DFT results

amorphous Si₂N₂O slab bearing NH₂ (1.7 nm⁻²), OH (3.4 nm⁻²) and NH (3.4 nm⁻²), reaction O-H* + PH2(tBu) → O-PH(tBu)* + H2 (PH2(tBu) = (tert-butyl)phosphine), 1.18 nm² periodic slab model / r²SCAN+rVV10 (remark: one patch of a glass that a learned potential made; the slab has a lower form) / H-H distance at the transition state (a bond that the reaction forms) 1.27 Å / P-O distance at the transition state (a bond that the reaction forms) 1.88 Å / O-H distance at the transition state (a bond that the reaction breaks) 1.07 Å / P-H distance at the transition state (a bond that the reaction breaks) 1.85 Å / lower bound on the transition state's imaginary frequency 815 cm-1
H-covered Si(001)-2×1, reaction H* + H* → H2(g) (recombinative desorption) at the two atoms of one dimer (Si-H and Sn-H), 2.36 nm² cell / r²SCAN+rVV10 (remark: the surface rearranged as it relaxed) / H-H distance at the transition state (a bond that the reaction forms) 1.05 Å / Si-H distance at the transition state (a bond that the reaction breaks) 1.63 Å / Sn-H distance at the transition state (a bond that the reaction breaks) 2.44 Å / lower bound on the transition state's imaginary frequency 942 cm-1
H-covered Al₀.₂₅Ga₀.₇₅N(0001) surface, reaction H* + H* → H2(g) (recombinative desorption) at two neighbouring top atoms (Ga-H and Ga-H), three out of four top-layer atoms carry H, 1.04 nm² simulation cell / r²SCAN+rVV10 (remark: one random arrangement of the alloy) / H-H distance at the transition state (a bond that the reaction forms) 0.78 Å / Ga-H distance at the transition state (a bond that the reaction breaks, shorter of two) 2.40 Å / Ga-H distance at the transition state (a bond that the reaction breaks, longer of two) 2.41 Å / lower bound on the transition state's imaginary frequency 394 cm-1
H-covered Ge(001)-2×1, strained by −3.0% in its plane, reaction H* + H* → H2(g) (recombinative desorption; both atoms leave one Ge atom) with both atoms from the first of two neighbouring top atoms that aren't dimerised (GeH-H and GeH-H), 2.41 nm² cell / r²SCAN+rVV10 / H-H distance at the transition state (a bond that the reaction forms) 1.26 Å / Ge-H distance at the transition state (a bond that the reaction breaks, shorter of two) 1.59 Å / Ge-H distance at the transition state (a bond that the reaction breaks, longer of two) 1.71 Å / lower bound on the transition state's imaginary frequency 1114 cm-1